Simulation summary

r2SCAN, with independent particles predicts that B2 ScAl (space group Pm-3m) has a film extinction coefficient at 193 nm of 2.79 and a n_film(193 nm) of 1.81.

r2SCAN with the gap of HSE06, with independent particles gives rhombohedral Al4C3 (space group R-3m) a film extinction coefficient at 193 nm of 2.26 and a n_film(193 nm) of 2.94.

r2SCAN, with independent particles gives Cu5 Ga4 Zn1 (space group P4/mmm) a film extinction coefficient at 193 nm of 2.25 and a n_film(193 nm) of 0.98.

r2SCAN with the gap of HSE06, with independent particles predicts that Al11 La6 Nb1 O28 (space group C2) has a film extinction coefficient at 193 nm of 0.22 and a n_film(193 nm) of 2.17.

r2SCAN, with independent particles gives B20 cobalt monosilicide a film extinction coefficient at 193 nm of 2.35, a n_film(193 nm) of 2.96 and a thickness for OD 3 at 193 nm of 43 nm.

r2SCAN+rVV10 with the gap of HSE06, with independent particles predicts that Hf3 P1 Se3 (space group I4_132) has a film extinction coefficient at 193 nm of 1.91 and a n_film(193 nm) of 2.31.

r2SCAN with the gap of HSE06, with independent particles predicts that Al4 As4 Cd1 Se1 (space group R3m) has a film extinction coefficient at 193 nm of 2.62 and a n_film(193 nm) of 1.83.

r2SCAN with the gap of HSE06, with independent particles gives Mg3Ga4O9 (space group Cmm2) a film extinction coefficient at 193 nm of 0.33 and a n_film(193 nm) of 1.93.

r2SCAN, with independent particles predicts that La2 O1 Sc2 Si2 (space group I4/mmm) has a film extinction coefficient at 193 nm of 2.16, a n_film(193 nm) of 1.65 and a thickness for OD 3 at 193 nm of 50 nm.

r2SCAN with the gap of HSE06, with independent particles gives Cu2 Mg1 Se4 Si1 (space group Pmn2_1) a film extinction coefficient at 193 nm of 1.36 and a n_film(193 nm) of 2.66.

r2SCAN with the gap of HSE06, with independent particles gives Cd1 Mg2 Se3 (space group Cmc2_1) a film extinction coefficient at 193 nm of 1.51 and a n_film(193 nm) of 2.41.

r2SCAN, with independent particles predicts that Y4ScMg3 (space group P4/mmm) has a film extinction coefficient at 193 nm of 2.01, a n_film(193 nm) of 1.14 and a thickness for OD 3 at 193 nm of 56 nm.

r2SCAN+U with the gap of HSE06, with independent particles predicts that HfVO4 (space group C2/m) has a film extinction coefficient at 193 nm of 0.77 and a n_film(193 nm) of 2.42.

r2SCAN, with independent particles gives Ba2GdWO6 (space group Fm-3m) a film extinction coefficient at 193 nm of 0.60, a n_film(193 nm) of 2.22 and a thickness for OD 3 at 193 nm of 174 nm.

r2SCAN with the gap of HSE06, with independent particles gives Cu1 Hf1 K1 S3 (space group Cmcm) a film extinction coefficient at 193 nm of 1.23 and a n_film(193 nm) of 2.58.

r2SCAN+U with the gap of HSE06, with independent particles gives Mg(IO3)2 (magnesium iodate) (space group P2_1) a film extinction coefficient at 193 nm of 0.91 and a n_film(193 nm) of 2.40.

r2SCAN with the gap of HSE06, with independent particles gives Sc4C3 (space group I-43d) a film extinction coefficient at 193 nm of 1.66 and a n_film(193 nm) of 2.07.

r2SCAN, with independent particles predicts that Al1 Bi1 Mg14 (space group P-6m2) has a film extinction coefficient at 193 nm of 1.57 and a n_film(193 nm) of 0.15.

r2SCAN, with independent particles gives MnCoGe4 (space group I4/m) a film extinction coefficient at 193 nm of 2.76, a n_film(193 nm) of 1.13 and a thickness for OD 3 at 193 nm of 40 nm.

r2SCAN, with independent particles gives Cr2Ru (space group Fd-3m) a film extinction coefficient at 193 nm of 2.84, a n_film(193 nm) of 0.76 and a thickness for OD 3 at 193 nm of 40 nm.

r2SCAN, with independent particles gives TiW7 (space group Im-3m) a film extinction coefficient at 193 nm of 3.57, a n_film(193 nm) of 1.40 and a thickness for OD 3 at 193 nm of 30 nm.

r2SCAN with the gap of HSE06, with independent particles predicts that In1 Mo1 O4 (space group Cmmm) has a film extinction coefficient at 193 nm of 1.01, a n_film(193 nm) of 1.92 and a thickness for OD 3 at 193 nm of 105 nm.

r2SCAN with the gap of HSE06, with independent particles gives Ba2 P4 Sr1 Zn2 (space group C2/m) a film extinction coefficient at 193 nm of 2.05 and a n_film(193 nm) of 1.60.

r2SCAN+U with the gap of HSE06, with independent particles gives Sr4Mn3O10 (space group Cmce) a film extinction coefficient at 193 nm of 1.00 and a n_film(193 nm) of 1.97.

r2SCAN with the gap of HSE06, with independent particles gives Ca2 Hf1 O4 (space group Pbam) a film extinction coefficient at 193 nm of 0.10 and a n_film(193 nm) of 2.44.

r2SCAN, with independent particles predicts that As1 Rh2 (space group Fm-3m) has a film extinction coefficient at 193 nm of 1.53 and a n_film(193 nm) of 1.21.

r2SCAN with the gap of HSE06, with independent particles predicts that tetragonal strontium acetylide (space group I4/mmm) has a film extinction coefficient at 193 nm of 0.61 and a n_film(193 nm) of 2.16.

r2SCAN, with independent particles predicts that Co4Ir5 (space group Immm) has a film extinction coefficient at 193 nm of 1.89 and a n_film(193 nm) of 1.04.

r2SCAN+U with the gap of HSE06, with independent particles gives Mn2 O8 V3 (space group C2/m) a film extinction coefficient at 193 nm of 0.98 and a n_film(193 nm) of 2.26.

r2SCAN, with independent particles gives La4 Mg3 Sn1 (space group R-3m) a film extinction coefficient at 193 nm of 1.96, a n_film(193 nm) of 0.85 and a thickness for OD 3 at 193 nm of 58 nm.

r2SCAN, with independent particles gives Co1 Fe6 Si1 (space group R-3m) a film extinction coefficient at 193 nm of 1.57, a n_film(193 nm) of 1.58 and a thickness for OD 3 at 193 nm of 69 nm.

r2SCAN+rVV10, with independent particles gives In4 Pr1 Rh1 (space group Cmcm) a film extinction coefficient at 193 nm of 2.17 and a n_film(193 nm) of 1.02.